Calculated properties

* BaTeSe₂ [P4mm, no. 99], +2% equibiaxial strain in (001), other strain components zero: r²SCAN mean distance to the nearest neighbour 2.999 Å, shortest distance from Se to its first shell of neighbours 2.832 Å, longest distance from Se to its first shell of neighbours 2.832 Å
* Pt [Fm-3m], -0.5% biaxial strain in the (110) plane: r²SCAN electron-phonon coupling constant λ 0.670, electrons' mean free path at 300 K 5.220 nm; vs measured: unstrained Pt (Fm-3m): electron–phonon coupling constant 0.6 (empirical, from tunnelling, Tc and specific heat)